Relaxed structures from a DFT study of the reaction BH3(g) → BH2* + H* (dissociative adsorption; BH2 goes to the Ge atom and H to the Si atom) at the two atoms of one dimer (bare Si and bare Ge) on clean Si0.5Ge0.5(001)-2×1, strained to the lattice of Si (−2.0%)

They can include metastable forms and reference structures, such as a clean host or a free molecule. Learned potentials proposed many of the starting structures, and made any amorphous part.

A slab (BGe56H35Si56), relaxed in r2SCAN+rVV10 with the first 64 atoms held:
148
Lattice="15.3748 0 0 0 15.3748 0 0 0 25" pbc="T T F"
H 1.922 0.803 6.033
H 5.766 0.766 6
H 9.609 0.803 6.033
H 13.453 0.766 6
H 1.922 3.04 6.033
H 9.609 3.04 6.033
H 5.766 3.078 6
H 13.453 3.078 6
H 1.922 4.647 6.033
H 5.766 4.647 6.033
H 9.609 4.61 6
H 13.453 4.61 6
H 1.922 6.884 6.033
H 5.766 6.884 6.033
H 9.609 6.921 6
H 13.453 6.921 6
H 1.922 8.453 6
H 5.766 8.453 6
H 9.609 8.453 6
H 13.453 8.491 6.033
H 13.453 10.728 6.033
H 1.922 10.765 6
H 5.766 10.765 6
H 9.609 10.765 6
H 1.922 12.335 6.033
H 5.766 12.335 6.033
H 9.609 12.297 6
H 13.453 12.335 6.033
H 1.922 14.571 6.033
H 5.766 14.571 6.033
H 9.609 14.609 6
H 13.453 14.571 6.033
Si 1.922 1.922 7.018
Ge 5.766 1.922 7.018
Si 9.609 1.922 7.018
Ge 13.453 1.922 7.018
Si 1.922 5.766 7.018
Si 5.766 5.766 7.018
Ge 9.609 5.766 7.018
Ge 13.453 5.766 7.018
Ge 1.922 9.609 7.018
Ge 5.766 9.609 7.018
Ge 9.609 9.609 7.018
Si 13.453 9.609 7.018
Si 1.922 13.453 7.018
Si 5.766 13.453 7.018
Ge 9.609 13.453 7.018
Si 13.453 13.453 7.018
Si 0 1.922 8.424
Ge 3.844 1.922 8.424
Si 7.687 1.922 8.424
Ge 11.531 1.922 8.424
Ge 0 5.766 8.424
Si 3.844 5.766 8.424
Ge 7.687 5.766 8.424
Ge 11.531 5.766 8.424
Ge 0 9.609 8.424
Si 3.844 9.609 8.424
Si 7.687 9.609 8.424
Si 11.531 9.609 8.424
Ge 0 13.453 8.424
Ge 3.844 13.453 8.424
Si 7.687 13.453 8.424
Si 11.531 13.453 8.424
Si 7.677 0.001 9.785
Si 15.33 0.029 9.808
Ge 7.645 3.815 9.826
Si 11.586 3.84 9.826
Ge 15.321 3.816 9.848
Si 3.881 3.869 9.784
Ge 3.853 7.688 9.831
Ge 11.55 7.717 9.843
Si 15.361 7.687 9.82
Ge 3.869 11.501 9.831
Si 7.687 11.53 9.773
Si 11.549 11.534 9.776
Si 15.356 11.534 9.823
Ge 7.679 7.711 9.857
Ge 11.562 15.345 9.856
Ge 3.843 15.373 9.877
Si 1.855 0.03 11.147
Ge 1.97 3.817 11.146
Ge 9.636 3.787 11.143
Si 1.883 7.72 11.141
Si 1.9 11.513 11.121
Si 9.615 11.536 11.08
Si 9.573 15.358 11.14
Si 9.624 7.714 11.194
Si 13.484 0.008 11.292
Si 13.422 3.824 11.308
Ge 5.723 3.851 11.315
Ge 13.49 7.714 11.31
Ge 5.819 11.513 11.292
Ge 13.445 11.553 11.283
Ge 5.807 15.364 11.318
Ge 5.762 7.698 11.371
Si 9.577 13.435 12.449
Si 1.92 1.897 12.525
Si 9.587 1.862 12.516
Ge 9.595 5.748 12.523
Ge 1.921 5.793 12.536
Si 1.908 9.63 12.471
Si 9.576 9.659 12.461
Ge 1.901 13.45 12.495
Si 13.435 1.919 12.683
Si 13.496 9.638 12.738
Si 13.486 13.491 12.714
Ge 5.716 1.918 12.8
Ge 13.498 5.744 12.77
Ge 5.781 5.756 12.844
Ge 5.784 13.428 12.804
Ge 5.782 9.63 12.852
Ge 11.454 1.829 14.035
Ge 0.034 1.859 14.039
Si 0.103 9.54 14.007
Ge 11.451 9.59 13.991
Si 3.68 9.704 14.037
Ge 11.45 13.639 13.99
Si 3.688 1.998 14.079
Ge 7.768 2.009 14.129
Ge 11.472 5.801 14.131
Si 0.098 5.911 14.121
Si 7.869 9.76 14.072
Si 3.742 13.271 14.078
Si 7.833 13.311 14.053
Si 0.041 13.571 14.071
Ge 3.764 5.636 14.22
Ge 7.824 5.649 14.194
Si 0.948 3.884 14.845
Si 2.804 7.697 14.821
Si 0.941 11.564 14.781
Si 8.694 15.33 14.819
Si 10.526 3.81 14.896
Ge 10.508 11.611 14.888
Ge 2.861 15.309 14.882
Si 8.533 7.747 15.059
Ge 10.987 7.744 15.501
Si 0.575 7.762 15.525
Si 8.223 11.55 15.607
Ge 10.97 0.014 15.699
Ge 3.204 3.743 15.748
Ge 3.211 11.486 15.662
Ge 0.477 15.37 15.691
Ge 8.279 3.796 15.833
H 8.218 7.813 16.636
B 9.548 7.799 17.043
H 9.562 6.766 17.642
H 9.587 8.855 17.6

A slab (BGe56H35Si56), relaxed in r2SCAN+rVV10 with the first 64 atoms held:
148
Lattice="15.3748 0 0 0 15.3748 0 0 0 25" pbc="T T F"
H 1.922 0.803 6.033
H 5.766 0.766 6
H 9.609 0.803 6.033
H 13.453 0.766 6
H 1.922 3.04 6.033
H 9.609 3.04 6.033
H 5.766 3.078 6
H 13.453 3.078 6
H 1.922 4.647 6.033
H 5.766 4.647 6.033
H 9.609 4.61 6
H 13.453 4.61 6
H 1.922 6.884 6.033
H 5.766 6.884 6.033
H 9.609 6.921 6
H 13.453 6.921 6
H 1.922 8.453 6
H 5.766 8.453 6
H 9.609 8.453 6
H 13.453 8.491 6.033
H 13.453 10.728 6.033
H 1.922 10.765 6
H 5.766 10.765 6
H 9.609 10.765 6
H 1.922 12.335 6.033
H 5.766 12.335 6.033
H 9.609 12.297 6
H 13.453 12.335 6.033
H 1.922 14.571 6.033
H 5.766 14.571 6.033
H 9.609 14.609 6
H 13.453 14.571 6.033
Si 1.922 1.922 7.018
Ge 5.766 1.922 7.018
Si 9.609 1.922 7.018
Ge 13.453 1.922 7.018
Si 1.922 5.766 7.018
Si 5.766 5.766 7.018
Ge 9.609 5.766 7.018
Ge 13.453 5.766 7.018
Ge 1.922 9.609 7.018
Ge 5.766 9.609 7.018
Ge 9.609 9.609 7.018
Si 13.453 9.609 7.018
Si 1.922 13.453 7.018
Si 5.766 13.453 7.018
Ge 9.609 13.453 7.018
Si 13.453 13.453 7.018
Si 0 1.922 8.424
Ge 3.844 1.922 8.424
Si 7.687 1.922 8.424
Ge 11.531 1.922 8.424
Ge 0 5.766 8.424
Si 3.844 5.766 8.424
Ge 7.687 5.766 8.424
Ge 11.531 5.766 8.424
Ge 0 9.609 8.424
Si 3.844 9.609 8.424
Si 7.687 9.609 8.424
Si 11.531 9.609 8.424
Ge 0 13.453 8.424
Ge 3.844 13.453 8.424
Si 7.687 13.453 8.424
Si 11.531 13.453 8.424
Si 7.675 0.001 9.784
Si 15.328 0.029 9.81
Ge 7.648 3.815 9.828
Si 11.584 3.84 9.825
Ge 15.326 3.814 9.845
Si 3.883 3.868 9.783
Ge 3.857 7.688 9.829
Ge 11.54 7.718 9.844
Si 15.361 7.687 9.82
Ge 3.871 11.502 9.831
Si 7.687 11.531 9.773
Si 11.545 11.534 9.778
Si 15.36 11.536 9.82
Ge 7.681 7.71 9.863
Ge 11.561 15.345 9.856
Ge 3.842 15.373 9.876
Si 1.854 0.031 11.147
Ge 1.973 3.817 11.147
Ge 9.637 3.789 11.149
Si 1.886 7.721 11.137
Si 1.902 11.514 11.121
Si 9.611 11.533 11.087
Si 9.572 15.357 11.138
Si 9.624 7.713 11.211
Si 13.481 0.009 11.296
Si 13.426 3.817 11.299
Ge 5.724 3.851 11.313
Ge 13.483 7.718 11.303
Ge 5.819 11.509 11.291
Ge 13.449 11.562 11.274
Ge 5.805 15.363 11.318
Ge 5.76 7.695 11.376
Si 9.575 13.437 12.449
Si 1.918 1.897 12.526
Si 9.584 1.859 12.514
Ge 9.58 5.742 12.544
Ge 1.924 5.796 12.531
Si 1.91 9.629 12.467
Si 9.557 9.66 12.479
Ge 1.9 13.45 12.495
Si 13.433 1.922 12.688
Si 13.518 9.646 12.723
Si 13.485 13.491 12.718
Ge 5.714 1.918 12.797
Ge 5.788 5.748 12.846
Ge 13.521 5.741 12.751
Ge 5.783 13.426 12.801
Ge 5.785 9.633 12.853
Ge 11.447 1.824 14.036
Ge 0.033 1.859 14.042
Si 0.111 9.539 14.007
Si 3.681 9.702 14.031
Ge 11.477 9.687 13.975
Ge 11.445 13.65 13.993
Si 3.688 1.998 14.08
Ge 7.765 2.007 14.127
Ge 11.512 5.715 14.135
Si 0.107 5.912 14.119
Si 7.852 9.708 14.099
Si 3.742 13.271 14.078
Si 7.83 13.316 14.052
Si 0.041 13.571 14.073
Ge 3.766 5.636 14.215
Ge 7.813 5.695 14.216
Si 0.952 3.882 14.844
Si 2.804 7.696 14.818
Si 0.945 11.564 14.781
Si 8.691 15.331 14.821
Si 10.475 3.779 14.909
Ge 10.459 11.65 14.908
Ge 2.862 15.309 14.883
Ge 10.614 7.732 15.075
Si 8.243 7.76 15.347
Si 0.573 7.761 15.529
Si 8.178 11.541 15.597
Ge 10.969 0.018 15.706
Ge 3.206 3.746 15.746
Ge 3.214 11.482 15.66
Ge 0.478 15.369 15.693
Ge 8.234 3.805 15.827
H 10.779 7.8 16.752
B 9.387 7.799 17.054
H 9.383 8.854 17.622
H 9.384 6.768 17.663

A slab (BGe56H35Si56), relaxed in r2SCAN+rVV10 with the first 64 atoms held:
148
Lattice="15.3748 0 0 0 15.3748 0 0 0 25" pbc="T T F"
H 1.922 0.803 6.033
H 5.766 0.766 6
H 9.609 0.803 6.033
H 13.453 0.766 6
H 1.922 3.04 6.033
H 9.609 3.04 6.033
H 5.766 3.078 6
H 13.453 3.078 6
H 1.922 4.647 6.033
H 5.766 4.647 6.033
H 9.609 4.61 6
H 13.453 4.61 6
H 1.922 6.884 6.033
H 5.766 6.884 6.033
H 9.609 6.921 6
H 13.453 6.921 6
H 1.922 8.453 6
H 5.766 8.453 6
H 9.609 8.453 6
H 13.453 8.491 6.033
H 13.453 10.728 6.033
H 1.922 10.765 6
H 5.766 10.765 6
H 9.609 10.765 6
H 1.922 12.335 6.033
H 5.766 12.335 6.033
H 9.609 12.297 6
H 13.453 12.335 6.033
H 1.922 14.571 6.033
H 5.766 14.571 6.033
H 9.609 14.609 6
H 13.453 14.571 6.033
Si 1.922 1.922 7.018
Ge 5.766 1.922 7.018
Si 9.609 1.922 7.018
Ge 13.453 1.922 7.018
Si 1.922 5.766 7.018
Si 5.766 5.766 7.018
Ge 9.609 5.766 7.018
Ge 13.453 5.766 7.018
Ge 1.922 9.609 7.018
Ge 5.766 9.609 7.018
Ge 9.609 9.609 7.018
Si 13.453 9.609 7.018
Si 1.922 13.453 7.018
Si 5.766 13.453 7.018
Ge 9.609 13.453 7.018
Si 13.453 13.453 7.018
Si 0 1.922 8.424
Ge 3.844 1.922 8.424
Si 7.687 1.922 8.424
Ge 11.531 1.922 8.424
Ge 0 5.766 8.424
Si 3.844 5.766 8.424
Ge 7.687 5.766 8.424
Ge 11.531 5.766 8.424
Ge 0 9.609 8.424
Si 3.844 9.609 8.424
Si 7.687 9.609 8.424
Si 11.531 9.609 8.424
Ge 0 13.453 8.424
Ge 3.844 13.453 8.424
Si 7.687 13.453 8.424
Si 11.531 13.453 8.424
Si 7.68 0.001 9.784
Si 15.339 0.026 9.803
Ge 7.646 3.819 9.832
Ge 15.306 3.815 9.845
Si 3.869 3.866 9.779
Si 11.558 3.855 9.85
Ge 3.847 7.685 9.826
Ge 11.561 7.71 9.843
Si 15.362 7.687 9.815
Ge 3.872 11.502 9.829
Si 7.696 11.53 9.777
Si 11.558 11.539 9.775
Si 15.358 11.534 9.824
Ge 7.677 7.71 9.854
Ge 11.571 15.343 9.852
Ge 3.85 15.371 9.878
Si 1.862 0.024 11.147
Si 9.582 0.005 11.131
Ge 1.957 3.807 11.138
Si 1.881 7.716 11.139
Si 1.904 11.509 11.12
Si 9.63 11.568 11.083
Ge 9.603 3.857 11.208
Si 9.625 7.743 11.181
Si 13.497 0.002 11.281
Ge 5.714 3.821 11.301
Si 13.412 3.826 11.311
Ge 13.501 7.711 11.31
Ge 5.822 11.506 11.288
Ge 13.45 11.546 11.287
Ge 5.814 15.351 11.321
Ge 5.756 7.691 11.358
Si 9.628 9.681 12.439
Si 1.928 1.891 12.521
Si 9.608 1.881 12.509
Ge 1.908 5.782 12.521
Si 1.912 9.626 12.468
Ge 1.909 13.444 12.496
Si 9.59 13.466 12.459
Ge 9.605 5.851 12.633
Si 13.451 1.909 12.668
Si 13.487 9.631 12.741
Si 13.495 13.491 12.708
Ge 5.725 1.901 12.805
Ge 5.737 5.731 12.805
Ge 13.482 5.744 12.775
Ge 5.772 9.616 12.834
Ge 5.796 13.414 12.81
Ge 11.484 1.813 14.021
Ge 0.042 1.855 14.033
Si 0.102 9.537 13.998
Ge 11.467 9.47 14.024
Si 3.681 9.694 14.037
Si 7.885 9.729 13.979
Ge 11.468 13.629 13.995
Ge 7.797 1.95 14.108
Si 3.694 1.991 14.077
Si 0.091 5.906 14.111
Si 3.75 13.262 14.08
Si 7.842 13.268 14.067
Si 0.047 13.568 14.07
Ge 3.74 5.628 14.204
Ge 11.508 5.904 14.209
Ge 7.708 5.588 14.279
Si 10.609 3.832 14.826
Si 0.949 3.882 14.839
Si 2.792 7.691 14.815
Si 0.943 11.557 14.777
Ge 10.566 11.554 14.831
Si 8.714 15.277 14.827
Ge 2.867 15.301 14.88
Si 8.633 7.78 15.032
H 5.953 7.623 15.516
Si 0.564 7.757 15.516
Si 8.28 11.476 15.562
Ge 10.992 0.009 15.705
Ge 3.208 3.739 15.745
Ge 3.213 11.476 15.662
Ge 0.484 15.368 15.688
Ge 8.382 3.71 15.803
Ge 10.984 7.754 15.799
B 6.887 6.995 15.914
H 7.748 7.777 16.483
H 6.746 6.124 16.716
